Calculated properties

Task: estimate the r2SCAN+rVV10 result for the (100) surface of CsPb2Cl5 (Immm) (4.3 Å film).
Answer: calculated minimum vertical band gap 4.269 eV